r2SCAN run on Sc₂SbSe (No. 59) finished: number of 4p electrons per selenium atom in filled states = 4.8, DOS-weighted average of E − EF over occupied Se 4p states = -4.79 eV
r2SCAN run on Ca2LaGe4 (Immm) finished: Bader partial charge averaged over Ca sites = 1.34 e, Bader partial charge averaged over La sites = 1.41 e, Bader partial charge averaged over Ge sites = -1.02 e